Calculated properties

## the gas-phase oxidative addition Ir(hfac)(CO)2 + H2 → IrH2(hfac)(CO)2, hfac: hexafluoroacetylacetonate
ωB97X-D3(BJ) results
Hirshfeld partial charge on Ir in the reaction product: 0.16 e

## tBuNH2 adsorbed on bare Si(100), with buckled dimers (p(2×2)), adsorbed without dissociation, 0.85/nm²
RPBE-D3//r2SCAN+rVV10 results
remark: the same calculation in r2SCAN+rVV10 missed its lab check
ΔE_ads (negative means binding): -1.59 eV

## hcp Ru (10-13)[1-210] symmetric tilt grain boundary containing Zn, 1 solute atom per 0.67 nm²
RPBE results
remark: only its sign in r2SCAN was checked against measurements
change in ideal work of separation per segregant atom, Rice-Wang thermodynamic model, segregant remaining at its as-fractured site (negative if embrittling): -0.99 eV

## fluorinated wurtzite ZnO(10-10), with 11.9 F per nm², ligand transfer F* + HCOOH → HCOO* + HF, which hands HCOO to a top Zn atom (originally bonded to 4 F and 1 O), 1.34 nm² cell
transition-state theory on ωB97M-V//r2SCAN+rVV10 results
remark: r2SCAN+rVV10 missed its lab check on barriers; a lower path may exist; the products lie above the transition state; the surface is metastable, as it has a lower form
log10 of the reaction rate per free site (s⁻¹) from the gas at 1 Torr and 350 °C: 4.7
log10 of the surface reaction rate constant in s⁻¹ at 150 °C, from the adsorbed state: 6.2
log10 of the surface reaction rate constant in s⁻¹ at 250 °C, from the adsorbed state: 7.4
log10 of the surface reaction rate constant in s⁻¹ at 350 °C, from the adsorbed state: 8.2

## bare Cu(100), aniline adsorbed, 1.01 nm² cell
RPBE//r2SCAN+rVV10 results
remark: not checked against measurements
E_ads of the molecule (negative = bound): 0.77 eV

## monoclinic zirconia, Co interstitial (Coᵢ)
HSE06 results
remark: a lower state may be missing; this method missed its lab check on levels
emission linewidth at 300 K for hole capture by the +1 charge state: 0.74 eV

## the reaction CH2CO* → CHCO* + H* on Mo(110)
harmonic transition-state theory on rev-vdW-DF2 results
remark: this method missed its lab check on barriers
log10 k_fwd (s⁻¹) at 200 °C: 8.6
log10 k_fwd (s⁻¹) at 300 °C: 9.4
log10 k_fwd (s⁻¹) at 400 °C: 10.0
log10 of the reverse reaction rate per site in s⁻¹ at unit coverages and 300 °C: 3.1
log10 of the reactive sticking coefficient at 300 °C: 0.0

## thermal ALD of RuSi on Ru/Si-terminated CsCl-type RuSi(110) from Ru(tmm)(CO)3, then SiH3CH3, doses: 10 Pa for 2 s then 100 Pa for 10 s, with 5 s purges, tmm: trimethylenemethane
a mean-field microkinetic model on optB88-vdW//rev-vdW-DF2 (worse than guessing on published processes) results
remark: this model missed its lab check; the model has no sink for the precursor's carbon, so any that stays limits growth; no growth of RuSi, with solid C favoured; that may be false, as this functional puts deposition too far uphill
net Ru GPC at 300 °C: 0.00 atoms/nm²
net Si GPC at 300 °C: 0.00 atoms/nm²
net Ru GPC at 400 °C: 0.00 atoms/nm²
net Si GPC at 400 °C: 0.00 atoms/nm²

## a-Si₃N₄ with 4.3 NH₂/nm² and 4.3 NH/nm², reaction N-H* + Ru(EtCp)2 → N-Ru(EtCp)* + EtCpH (Ru(EtCp)2 = bis(ethylcyclopentadienyl)ruthenium) at a full inhibitor layer of butylamine (bound by BuNH2 → C4H11N*; 1.7 per nm²), less one molecule per cell,, 1.16 nm² supercell, gas pressure 10 Pa
transition-state theory on ωB97M-V//r2SCAN+rVV10 results
remark: not checked against measurements; an unconfirmed saddle; its edge-sharing tetrahedra may be unusually reactive; one patch of a glass that a learned potential made; the separated products may be too high; the slab has a lower form; with estimated vibrations
log10 of the net rate per site in s⁻¹ at 150 °C, for this reaction in the absence of competing ones: -24.0
log10 of the net rate per site in s⁻¹ at 250 °C, for this reaction in the absence of competing ones: -19.7
log10 of the net rate per site in s⁻¹ at 350 °C, for this reaction in the absence of competing ones: -16.8

## reaction SiHI3* → SiHI2* + I* on Si-terminated ZrSi2(021) (axes c < a < b)
RPBE//rev-vdW-DF2 results
remark: no saddle, as the path falls straight to the products; the reactant is unbound in this method, so this means little; the top lies below the separated reactants or products
Ea along the proposed path (from the adsorbed reactant): -0.20 eV

## gas-phase dissociative ionization e⁻ + NiCl2(NMe3) → NiCl2 + NMe3⁺ + 2 e⁻
r2SCAN-D4//ωB97X-D3(BJ) results
remark: not checked against measurements
thermochemical threshold at 0 K: 8.83 eV

## Si–Ge oxidation reaction between HO₂⁻ and the SiH₂(GeH₃)–GeH₃ molecular cluster model of SiGe in aqueous solution, multistep oxidation in 1 M etchant with 3 extra explicit solvent waters
r2SCAN-D4/SMD//B3LYP-D4 results
remark: this method missed its lab check; the change with temperature is unreliable; ωB97M-V's barriers for Ge and SiGe are far above those from measured etch rates
log10 of the per-bond transition state theory rate in s⁻¹ at 80 °C in 1 M etchant: 7.2

## the transition state of the gas-phase protolysis HfF4 + HCOOH → Hf(HCOO)F3 + HF, singlet path
ωB97X-D3(BJ) results
length of the breaking Hf–F bond: 2.31 Å
MBO of the breaking Hf–F bond: 0.31
length of the breaking H–O bond: 1.52 Å
MBO of the breaking H–O bond: 0.16
Hf···O separation in the nascent bond: 2.16 Å
Mayer bond order of the incipient Hf···O bond: 0.75

## the gas-phase dissociative ionization e⁻ + GeBr3 → GeBr2 + Br⁺ + 2 e⁻
B2GP-PLYP-D3(BJ)//ωB97X-D3(BJ) results
remark: not checked against measurements
thermochemical threshold at 0 K: 13.17 eV

## Pca2_1 Hf₀.₅Zr₀.₅O₂:(Al,Ce) with 12.5% Al and 6.25% Ce on the cation sublattice and 3.12% charge-compensating V_O on the O sublattice, at zero stress, single quasirandom Hf₁₃Zr₁₃Al₄Ce₂O₆₂ supercell without domain walls, tensor axes: 1 long axis, 3 along P (P = 0 in fluorite)
r2SCAN+rVV10 results
remark: not checked against measurements
C11: 315 GPa
C22: 341 GPa
C33: 351 GPa
C23: 111 GPa
C13: 97 GPa
C12: 123 GPa

## In_Se point defect in suspended monolayer InSe
dielectric-dependent range-separated hybrid r2SCAN results
remark: a further charge may be stable; a charge is only barely stable
most stable charge state for EF at midgap: 0.00 e
highest thermodynamically stable charge state: 2 e
stable charge state, min.: -1 e

## an interstitial O2 molecule in amorphous InGaZnO4 (cooled at 3 K/ps), charge 0, as a triplet O2 molecule, with O bonded to no metal, and O bonded to no metal
r²SCAN results
remark: a learned potential made the glass
bond distance R_O–O: 1.205 Å
highest harmonic wavenumber of the defect with the host atoms frozen: 1580 cm^-1
mean q_Bader of that O: -0.05 e

## low-cristobalite SiO₂ (101) facet terminated by single silanols at 4.9/nm², C atom (in C6H17N2OZr; bonded to 3 H and N; C-N 1.44 Å) of the adsorbed product of the step O-Zr(NEtMe)3* + H2O → O-Zr(NEtMe)2(OH)* + HNEtMe (earlier: Zr(NEtMe)4 binds at O-H and loses NEtMe as HNEtMe), adsorbate coverage of 0.61 per nm²
HSE06 ΔSCF on r2SCAN+rVV10 geometries results
remark: not checked against measurements; the product may have lower forms
C 1s photoemission binding-energy shift ΔEb from the C site bonded to 3 H and N in an isolated TEMAZr molecule: -0.05 eV

## amorphous multicomponent oxide with In, Ga and Zn cations in a mole ratio of 1:1:4, H atom (neighbours Zn at 1.71 Å (which has 3 O), In at 1.98 Å (5 O); nearest O at 2.46 and 2.57 Å) at interstitial H (charge 0; as H on metal; nearest metals Zn at 1.7 Å, In at 2.0 Å, Zn at 2.7 Å, In at 2.8 Å and Zn at 3.2 Å)
HSE06 on r2SCAN geometries results
remark: a learned potential made the glass; the structure isn't a minimum in HSE06; this form is never the stable one in HSE06
¹H isotropic hyperfine parameter a: 621 MHz
weakest principal hyperfine coupling to the hydrogen-1 nucleus: 619 MHz
intermediate-magnitude principal value of the ¹H hyperfine tensor: 621 MHz
largest-magnitude eigenvalue of the ¹H hyperfine matrix: 622 MHz

## substrate-free HfO₂ film with a thickness of 2 cation layers, cut parallel to the (001) plane of the polar Pca21 crystal, c as polar axis, positive polar surface functionalized with OH⁻ and negative one with H⁺, areal density 1 per 26 Å² each
r2SCAN+rVV10 results
remark: not checked against measurements; sensitive to the arrangement of H
vacuum-level shift on going from the negatively to the positively polarised face: 0.31 eV

## Yb-doped tetragonal (P42/nmc) ZrO₂ with Yb on 12.5% of cation sites and compensating vacancies on 3.12% of O sites, no applied stress, one SQS realization with cell contents Zr₂₈Yb₄O₆₂
LDA results
remark: not checked against measurements
average high-frequency dielectric constant ε∞: 5.42

## amorphous multicomponent oxide with In, Ga and Zn cations in a mole ratio of 2:2:1, O atom (bonded to 2 In and 2 Zn; 2.95 Å from the defect) at interstitial H (charge +1; as a hydroxyl; nearest metals Ga at 2.3 Å, Ga at 2.5 Å, Ga at 2.5 Å, In at 2.6 Å and Zn at 3.0 Å)
HSE06 on r2SCAN geometries results
remark: such values missed their lab check; a learned potential made the glass
¹⁷O quadrupolar coupling constant C_Q: -2.75 MHz

## gaseous ZnI⁺, singlet, cation of: zinc monoiodide
ωB97X-D3(BJ) results
zero-point vibrational energy: 0.018 eV
vibrational frequency (harmonic): 291 cm^-1

## gas-phase reaction e + SnF₂I → SnF₂ + I⁺ + 2e
ωB97M-V//ωB97X-D3(BJ) results
remark: not checked against measurements
thermochemical threshold at 0 K: 10.77 eV